First-principles data

ScMg$_2$In$_4$ intermetallic (space group #65) / r2SCAN / unscreened free-electron (Drude) plasma energy 4.83 eV / smallest principal Drude plasma energy ħω_p 4.22 eV / lowest plasmon energy 11.74 eV / −ε$_1$/ε$_2$ at 633 nm 0.46 / solar absorptance α$_s$ (opaque) 31 % / visible transmittance T$_{vis}$ at a film thickness of 10 nm 20 %
ZrPd$_3$In$_2$ intermetallic (space group #164) / r2SCAN / spectral position of the reflectivity minimum 520 nm / R at the reflectance dip 42 %